Calculated properties

1. Hg3Zn5S7Se in P3m1, neutral Hg vacancy (site 3 of 3), 48-atom cell, from the pure elements: optPBE-vdW (remark: doubtful: it includes the strain energy of another functional's geometry) formation energy E_f 1.18 eV
2. Ta2Mn3Ge in P63/mmc, neutral Ge vacancy, 36-atom cell, from the pure elements: DFT (PBEsol) formation energy E_f 3.63 eV
3. Ba7BiSb2O2 in I4/mmm, neutral H interstitial, 24-atom cell, from the pure elements: r2SCAN+SOC (remark: doubtful: it includes the strain energy of another functional's geometry) formation energy E_f -0.58 eV
4. niobium tungsten rhenium selenide (Nb2WReSe8) in Pmm2, neutral Re antisite on the Nb site (site 2 of 2), 24-atom cell, from the pure elements: MACE-MPA-0 (machine-learned potential) (remark: doubtful: it includes the strain energy of another functional's geometry) formation energy E_f 1.55 eV
5. HfRh6Si4 in P-6m2, neutral Rh-on-Si antisite (9-fold site), 33-atom cell, from the pure elements: r2SCAN+SOC formation energy E_f 5.69 eV
6. Ca2Mg5As3N2 in I4/mmm, neutral C interstitial, 24-atom cell, from the pure elements: SG4 (remark: doubtful: it includes the strain energy of another functional's geometry) formation energy E_f 2.62 eV
7. cesium indium sulfide (CsIn5S8) in C2/m, neutral In-site vacancy (site 2 of 3), 28-atom cell, from the pure elements: HSE06 hybrid DFT formation energy E_f 3.96 eV
8. intermetallic ScIr2In in P4/mmm, neutral Ir-site vacancy, 32-atom cell, from the pure elements: MACE-MPA-0 (machine-learned potential) formation energy E_f 1.12 eV